Q: What does ωB97M-V//r2SCAN+rVV10 give for the etch step CHF3(g) → CHF2 (on 1 P) + F (on 1 Ga) (CHF3 breaking its C-F bond) on GaP (110) surface, no adsorbates (cell area 1.25 nm²) (remark: not checked against measurements)?
A: The adsorption energy before reaction (negative if bound) is -0.34 eV and the reaction energy (from the separated reactants to the product) is -0.96 eV.

Task: estimate the r2SCAN meta-GGA result for an O atom (bonded to 2 In and 1 Ga; 2.76 Å from the defect) at an O vacancy holding one H (charge +1; as H on metal; the missing O was bonded to 2 In and 2 Ga; nearest metals In at 2.1 Å, Ga at 2.2 Å, Ga at 2.4 Å, In at 2.5 Å and Zn at 2.9 Å) in amorphous mixed oxide of indium, gallium and zinc in the atomic proportions 2:3:1 (remark: such values missed their lab check; a learned potential made the glass).
Answer: quadrupole coupling C_Q of ¹⁷O 5.05 MHz and field-gradient asymmetry η 0.38

Task: estimate the harmonic transition-state theory on RPBE//rev-vdW-DF2 result for the dissociation of Ru(acac)3* into Ru(acac)2* and acac* on Ru(0001) with 13.2 preadsorbed Al atoms per nm² (1.59 nm² cell, acac: acetylacetonate) (remark: the surface itself rearranges; the search may have missed a lower arrangement of the layer; DFT didn't follow the whole path; may be too fast, as any rise to the separated fragments isn't counted; the reactant is unbound in this method, so this means little).
Answer: log10 of the forward rate constant in s⁻¹ (200 °C) 11.0, log10 of the forward rate constant in s⁻¹ (300 °C) 11.4 and log10 of the forward rate constant in s⁻¹ (400 °C) 11.7

Task: estimate the r2SCAN on HSE06 geometries result for the O_i-Si_La complex in hexagonal La2O3 (charge +2, spin 1/2, about Cs symmetry, nucleus: La with 7 O at 2.31 to 2.73 Å, 3.3 Å from the atom with the most spin, mean of 2 alike) (remark: the isotropic part lacks core polarization).
Answer: isotropic ¹³⁹La hyperfine coupling a 0.85 MHz and axial ¹³⁹La hyperfine coupling b (A∥ = a + 2b) 3.95 MHz

Q: What does binary-encounter-Bethe (BEB) theory on G0W0 levels//ωB97X-D3(BJ) give for gaseous SiF3(hfac) (name: trifluoro(hexafluoroacetylacetonato)silane) (remark: this method missed its lab check)?
A: The peak total electron-impact ionization cross section is 22.6 Å².

Task: estimate the r2SCAN meta-GGA result for an O atom (bonded to 3 Ga; 3.91 Å from the defect) at an O vacancy (charge +2; the missing O was bonded to 3 Ga; nearest metals Ga at 1.9 Å, Ga at 2.2 Å, Ga at 2.9 Å, Ga at 3.0 Å and Ga at 3.2 Å) in a-Ga2O3 (remark: such values missed their lab check; a learned potential made the glass; includes a lasting rearrangement of the glass).
Answer: quadrupole coupling C_Q of ¹⁷O 5.79 MHz and field-gradient asymmetry η 0.48

Q: What does r2SCAN meta-GGA give for the V_O-Al_Ge complex in quartz-type GeO2 (charge +1, atom: Al with 4 O at 1.70 to 1.97 Å, part of the defect)?
A: The Bader charge of Al (ground state) is 2.50 e.

Task: estimate the r2SCAN meta-GGA result for Mg on Hf's site next to S on O's site in monoclinic HfO2 (P21/c) (charge -2, on the O site with 3 Hf at 2.04 to 2.14 Å, atom: S with 1 Mg at 2.32 Å, 4 Hf at 2.39 to 3.12 Å and 6 O at 2.74 to 2.94 Å, part of the defect).
Answer: Bader charge of S (ground state) -1.20 e

Q: What does r2SCAN meta-GGA give for ZnTe (space group F-43m) doped with 2.8×10²⁰ cm⁻³ Li occupying 1.56% of the Zn sublattice (periodically arranged neutral dopants, cell fixed to the undoped r2SCAN+rVV10 one) (remark: not checked against measurements)?
A: The mean linear lattice strain if the cell were freed is -0.013 %, the linear lattice strain per dopant density is -0.47 Å³ and the calculated change in the band gap from the dopants' lattice strain alone is 0.002 eV.

Task: estimate the HSE06 on r2SCAN geometries result for a Ga atom (bonded to 4 O; 3.93 Å from the defect) at an O vacancy holding one H (charge +1; as H on metal; the missing O was bonded to 1 Ga and 3 Zn; nearest metals Zn at 1.6 Å, Ga at 2.3 Å, Zn at 2.5 Å, Ga at 3.0 Å and Zn at 3.2 Å) in amorphous In-Ga-Zn oxide (In:Ga:Zn = 1:3:6) (remark: such values missed their lab check; a learned potential made the glass).
Answer: quadrupole coupling C_Q of ⁷¹Ga 18.9 MHz

Q: What does r2SCAN meta-GGA give for an In atom (bonded to 5 O; 3.19 Å from the defect) at an O vacancy (charge +2; the missing O was bonded to 2 In and 1 Ga; nearest metals Ga at 2.1 Å, In at 2.2 Å, In at 2.3 Å, In at 3.2 Å and Zn at 3.3 Å) in amorphous mixed oxide of indium, gallium and zinc in the atomic proportions 3:1:1 (remark: not checked against measurements; a learned potential made the glass; includes a lasting rearrangement of the glass; without the cell's charged background, about 0.2 eV higher per unit of positive charge; with the core hole its sign may differ)?
A: The initial-state In 1s binding-energy shift (relative to its element's mean in the defect-free film) is -0.14 eV and the initial-state In 1s binding-energy shift (relative to the same atom without the defect) is -0.21 eV.

Q: What does BEEF-vdW on rescaled rev-vdW-DF2 geometries give for an interstitial H atom beneath the Mo(111) surface (H areal density 1.9 nm⁻², energetically preferred site between 2.15 and 4.3 Å deep)?
A: The absorption energy (H taken from gaseous ½ H2, negative if exothermic) is 0.64 eV.